First-principles data

| compound | symmetry | case | functional | remark | result |
|---|---|---|---|---|---|
| Mn$_{10}$PbSi | C2/m | - | HSE12s | doubtful: it relaxed to a cell whose proportions differ from the given one's by over 8% | average DOS within approximately ±0.4 eV of the Fermi level 0.355 states/eV per atom; degree of spin polarisation around E$_{F}$ -32.45 %; largest on-site spin moment 4.566 μ_B |
| TaRu | Pmmn | at the lattice parameters of MoRu | HSE06 | - | average DOS within approximately ±0.4 eV of the Fermi level 0.843 states/eV per atom |